crystal; symmetry; theory; remark; enthalpy of formation [eV per atom]
Y2Au; Pnma; r2SCAN+D3(BJ); -; -0.7
NiCoLaP2; #119; r2SCAN+rVV10; doubtful: it includes the strain energy of another functional's geometry; -1.1
Hf3PdCoSi4; #8; HSE06 hybrid DFT; -; -0.7
CdSnSrSb2; #36; GGA-PBEsol; -; -0.4
hafnium monosulfide; #109; HSE06 hybrid DFT; doubtful: it includes the strain energy of another functional's geometry; -1.7
Al3Rh; #194; OFR2; -; -0.6
Zn3Ta2O8; C2/c; mBEEF; doubtful: it includes the strain energy of another functional's geometry; -2.4
MoUC2; #62; GGA-PBEsol; -; -0.4
ZnAgPd2; #123; HSE06 hybrid DFT; -; -0.5
BiNbO4; I41/a; r2SCAN meta-GGA; -; -2.3
Co12MoTaTi2; #42; GGA-PBEsol; -; -0.2
Rh2Pt; I4/mmm; r2SCAN meta-GGA; -; 0.0